Calculated properties

Calculations on 2H-WS2 (space group P63/mmc) with GFN1-xTB (tight binding) (remark: doubtful: it relaxed to a cell whose proportions differ from the given one's by over 8%) yield a bulk modulus B0 of 63 GPa. In experiments on it, the bulk modulus is 61 GPa.
With PBEsol+D3(BJ)-ATM, we obtain for AlGaIn2S6 (space group P-6m2) a bulk modulus B0 of 88 GPa.
Calculations on BaSrO2 (space group R-3m) (under 4 GPa) with PET-MAD-S 1.6 (machine-learned potential) yield a bulk modulus B0 of 97 GPa.
Calculations on zinc-blende gallium antimonide (space group F-43m) with DFT-PBE yield a bulk modulus B0 of 45 GPa. Experiment gives it a bulk modulus of 58 GPa (zincblende, low-temperature limit).